r2SCAN+rVV10 gives CaLaOs4B4 (space group P4/mmm) a formation energy of -0.3 eV/atom.